HSE06 hybrid DFT gives Zn2SrK2Se3S [Cm, monoclinic] (remark: doubtful: the cell and its end members may not have kept one structure) a mixing enthalpy with respect to C2/m K2SrZn2S4 and C2/m K2SrZn2Se4 of 7.639 meV/atom.